Computed values

DD-RSH-CAM predicts that potassium at an interstitial site in tetragonal SnO has a closest potassium–oxygen distance, charge state +1 of 2.54 Å.
DD-RSH-CAM predicts that interstitial K in alpha-Al2O3 [R-3c] (remark: this charge state isn't settled) has a closest potassium–oxygen distance, charge state -1 of 2.17 Å and a closest potassium–oxygen distance, charge state -2 of 2.22 Å.
r²SCAN predicts that interstitial K in ZrO2 [Pca21] has a closest potassium–oxygen distance, charge state +1 of 2.28 Å and a closest potassium–oxygen distance, charge state 0 of 2.29 Å.
DD-RSH-CAM predicts that a potassium substitutional on tin in rutile SnO<sub>2</sub> [P4<sub>2</sub>/mnm] has a closest potassium–oxygen distance, charge state +1 of 2.26 Å, a Δr(K) from the lattice site, q = +1 of 0.50 Å, a closest potassium–oxygen distance, charge state -1 of 2.31 Å, a Δr(K) from the lattice site, q = -1 of 0.29 Å, a closest potassium–oxygen distance, charge state -2 of 2.31 Å and a Δr(K) from the lattice site, q = -2 of 0.22 Å.
r²SCAN predicts that potassium at an interstitial site in Hf1 O2 [Pca2<sub>1</sub>] (remark: the guest may have taken a host atom's site; this charge state isn't settled) has a closest potassium–oxygen distance, charge state -3 of 2.31 Å.
DD-RSH-CAM gives potassium at an interstitial site in rutile TiO<sub>2</sub> a closest potassium–oxygen distance, charge state +1 of 2.28 Å and a closest potassium–oxygen distance, charge state 0 of 2.28 Å.
HSE predicts that K on Si's site in Si2ON2 [Cmc21] has a closest potassium–oxygen distance, charge state +2 of 2.37 Å, a Δr(K) from the lattice site, q = +2 of 2.57 Å, a closest potassium–oxygen distance, charge state +1 of 2.37 Å, a Δr(K) from the lattice site, q = +1 of 2.32 Å, a closest potassium–nitrogen distance, charge state -1 of 2.49 Å and a Δr(K) from the lattice site, q = -1 of 2.73 Å.